First-principles data

the ML WS2/Ru(0001) interface was studied in r2SCAN+rVV10, where its ideal work of separation (unrelaxed) equals 1.52 J/m2, its interfacial spacing equals 2.29 Å, its contact work function equals 5.08 eV and its vacuum level with the sheet relative to that without it equals -0.559 eV. Within r2SCAN+rVV10, P21/c La2SiO5(010) on P42/mnm TiO2(100) is found to have a work of separation W_sep of 0.939 J/m2, a d_min (film–substrate) of 1.80 Å and a dipole-induced potential shift at the interface of -1.23 eV. Pnma Co2Si(101) on Fm-3m Cu(111), fit 4 was studied in r2SCAN+rVV10, where its work of separation W_sep equals 3.66 J/m2, its d_min (film–substrate) equals 2.28 Å and its contact potential Vc equals -0.206 eV. Within r2SCAN+rVV10, Mn3FeCo4 (P4/mmm) is found to have a Wad on Zn(0001) (r²SCAN+rVV10) of 3.29 J/m2. TaIr3(111)/GdScO3(110), fit 2 was studied in r2SCAN+rVV10 (remark: this method failed a lab check: work of separation), where its work of separation W_sep equals 2.28 J/m2. Cd2MgS3 (Cmc21) was studied in HSE06 with spin-orbit coupling where it matters, averaged at 300 K, over all directions, where its ⟨mh*⟩ (HSE06) equals 1.54 m₀. R-3m KBiS2(10-14) on Pm-3m BaSnO3(110) was studied in r2SCAN+rVV10, where its work of separation W_sep equals 0.633 J/m2, its d_min (film–substrate) equals 2.25 Å and its dipole-induced potential shift at the interface equals -0.265 eV. Sn(100) deposited on ScPtSb(110) was studied in r2SCAN+rVV10 with HSE06 band edges (remark: this method failed a lab check: a barrier's change between two metals on one substrate), where its n-type Schottky barrier equals 0.837 eV and its p-type Schottky barrier equals -0.0602 eV. Within HSE06 with r2SCAN's spin-orbit shift, GeI2 on PtO2 is found to have a calculated Eg(PtO2) of 3.43 eV and a calculated Eg(GeI2) of 2.66 eV. Within r2SCAN+rVV10, P4/nmm SnO(001) on Ibam SiSe2(010) is found to have a work of separation W_sep of 0.161 J/m2, a d_min (film–substrate) of 3.90 Å and a dipole-induced potential shift at the interface of 0.0371 eV. SnF3(110)/MnO2(110) was studied in r2SCAN+rVV10, where its work of separation W_sep equals 1.08 J/m2, its d_min (film–substrate) equals 1.99 Å and its dipole-induced potential shift at the interface equals -2.22 eV. Within r2SCAN+rVV10 with HSE06 band edges, P41212 Ti5Si4(001) on F-43m ErAuSn(100) (remark: this method failed a lab check: a barrier's change between two metals on one substrate; 4f levels left out) is found to have an n-type Schottky barrier of 0.250 eV and a p-type Schottky barrier of -0.223 eV.